First-principles data

Formula  Space group  Case  Theory  Remark  Result
MgFeO2  P4/mmm  -  DFT-r2SCAN  -  calculated density 4.866 g/cc; mean nearest-neighbour (NN) spacing 2.112 Å; average distance from the Fe site to its 6 nearest neighbors 2.123 Å
Ta<sub>3</sub>Fe<sub>3</sub>Ni<sub>3</sub>Al<sub>2</sub>Ga  Imm2  -  DFT-HSE06  -  net magnetic moment μ 0.5 μB per atom
Sc2MoAl2Ga  C2/m  +5.4% shear strain between [010] and [100]  AM05  -  electronic DOS in a window of about ±0.2 eV centered on the Fermi energy 0.776 states/eV per atom
In<sub>2</sub>AlGaS<sub>4</sub>  I-42m  -  DFT-r2SCAN  -  mean atomic volume 23 Å3/atom
Ti6BSb2  P-62m  -  DFT-HSE06  without LO-TO splitting  top zone-centre optical mode 579 cm⁻¹
PbHg<sub>2</sub>S<sub>3</sub>  Cc  -  DFT-PBEsol  -  average ε<sub>∞</sub> 9.409; static refractive index n(0) averaged over directions 3.067
SrMgCu<sub>2</sub>Ga<sub>2</sub>  P-3m1  -  LDA (VWN)  -  electronic DOS in a window of about ±0.2 eV centered on the Fermi energy 0.395 states/eV per atom
Cd<sub>6</sub>STe<sub>5</sub>  C222  -  DFT-PBEsol  -  K<sub>0</sub> 44 GPa
LaNiSiN  P4/nmm  -  DFT (LDA)  -  mean atomic volume 15 Å3/atom
Pt<sub>2</sub>AuHg<sub>3</sub>  P4/mmm  at a pressure of 3 GPa  CHGNet 0.3.0 (machine-learned potential)  without LO-TO splitting  top zone-centre optical mode 135 cm⁻¹
MgZn3Se3Te  P3m1  -1% biaxial strain in the (11-20) plane  PET-OMAD-S (machine-learned potential)  -  strain-induced change in total energy 1.389 meV/atom; half-trace of the in-plane stress tensor (compression negative) -0.889 GPa
LaCoH<sub>6</sub>  R-3m  -1.5% biaxial (0001) strain at constant perpendicular cell length  DFT (LDA)  -  low-frequency dielectric constant 27